formula & case & method & Ge–O distance to the leaving group [Å] & germanium–fluorine distance in the new bond [Å] & angle between the newly formed bond and the leaving-group bond [degrees] \\
\hline
intermediate for Ge-O bond breaking in GeO2 wet etching by aqueous F⁻ (cluster model Ge(OH)3-OGe(OH)3) & no further explicit waters, etchant at 1 mol/L, associative path; at this point: adduct & B3LYP-D4/C-PCM & 1.881 & 1.879 & 179 \\